ordered Hf₀.₅Zr₀.₅O₂ [I4₁/a]
functional: HSE06@PBE
theoretical band gap: 6.29 eV

cubic WNiSr₂O₆ [Fm-3m]
functional: r2SCAN
crystallographic density D_x: 6.937 g/cm3
mean NN distance: 2.104 Å
a-axis lattice constant: 7.894 Å
avg. NN distance at the Sr site (12 neighbors): 2.791 Å
lab value: WNiSr2O6 (tetragonal double perovskite, I4/m): density = 6.97 g/cm³ (powder, nanostructure, 292 K, X-ray density, nanocrystalline, 49 nm crystallites, XRD Rietveld refinement)